Computed values

Calculations on OH⁻/N(CH3)4⁺ attack on the Si–N bond of Si(OSiH3)(NH2)2–NHSiH3 (SiON cluster model) in water (3 further explicit waters, etchant at 1 mol/L, its parts already together, associative path) with LC-ωPBE-D3(BJ)/SMD//B3LYP-D4 (remark: this method missed its lab check) yield a Gibbs free energy of the product complex relative to the separated reactants at 25 °C of -20.4 kJ/mol.
With HSE06 ΔSCF on r2SCAN+rVV10 geometries, we obtain for a Cl atom (bonded to Si, and to Hf of the surface; Cl-Si 2.15 Å, Cl-surface Hf 2.83 Å) of intact adsorbed Si2Cl6 on clean m-HfO2(-111) (coverage 0.76 per nm²) (remark: not checked against measurements; at best metastable, as a reacted form is lower) a Cl 2p3/2 binding energy minus that of Cl bonded to Si in gaseous Si2Cl6 of -1.35 eV.